monoclinic ZrO2(-111) hydroxylated to 4.5 bridged OH groups/nm², O atom (bonded to C, and to Zr of the surface) of intact adsorbed CoCp(CO)2, coverage 0.75 per nm² by r2SCAN ΔSCF on r2SCAN+rVV10 geometries (remark: its lab check passed, but had no case like this) → O 1s core-level shift excluding final-state screening, relative to the same line of the substrate 3.14 eV
hydroxylated hexagonal La2O3(0001), with 10.0 OH per nm², O atom (in C3H8AlO2; bonded to C and Al; accepting 2 H bonds from O) of the adsorbed product of the step O-AlMe(OiPr)* + H2O → O-Al(OH)(OiPr)* + CH4 (earlier: AlMe2(OiPr) monomer binds at O-H and loses Me as CH4), coverage 0.83 per nm² by r2SCAN ΔSCF on r2SCAN+rVV10 geometries (remark: not checked against measurements; one of several forms of this termination; the surface is metastable, as it has a lower form; the product may have lower forms) → initial-state part of the O 1s shift (relative to O bonded to C and Al in gaseous AlMe2(OiPr)) -0.57 eV